Compound	Case	Functional	Remark	Result
free-standing (101) slab of polar orthorhombic (Pca21) Hf0.5Zr0.5O2 with 8 cation layers	polar direction c, Hf/Zr/Hf/Zr plane sequence, each surface loses 1 O per 37 Å² cell and gains 2 Cl per O lost	one-shot HSE06 on r2SCAN+rVV10 orbitals and geometries	not checked against measurements; it may have no barrier to the lower form; only metastable; the k-mesh can miss a band edge	ionization energy at the positive polar face 7.21 eV; ionization potential of the negatively polarized surface 9.01 eV; EA of the positively polarized surface 3.30 eV; electron affinity (negative polarization face) 5.09 eV; computed band gap Eg (counting any surface states) 3.92 eV
a free-standing (010) film of 6 cation layers cut from antipolar orthorhombic (Pbca) ZrO2	indexed on a 10.1 × 5.3 × 5.1 Å cell, with 2 HF taken up on each face per 51 Å² cell	one-shot HSE06 on r2SCAN+rVV10 orbitals and geometries	this method missed its lab check; sensitive to the arrangement of H; the k-mesh can miss a band edge	IE from the bulk valence band edge (two-face mean) 8.55 eV